Crystal; Symmetry; Method; Result
FeSeI; P21/c; r2SCAN+rVV10; V/N 30 Å3/atom
germanium(IV) oxide (GeO₂); Cmmm; HSE06; magnetization M 0.0 μ_B/atom
Sc3Pt2Sn3; P63/mcm; r2SCAN; E_form -0.6 eV atom⁻¹
Aurivillius-phase barium bismuth tantalate; I4/mmm; DD-r2SCANH with spin-orbit coupling; difference between the lowest direct and fundamental band gaps (E_dir − E_g) in DD-r2SCANH 0.27 eV